| Compound | Space group | System | Functional | Remark | m_loc(Pt), q = +3, PAW-sphere projection [μ_B] |
|---|---|---|---|---|---|
| α-TeO2 | P41212 | Pt on Te's site | DFT-r2SCAN | a lower state may be missing; the spin is unsure; this charge state isn't settled | 0.04 |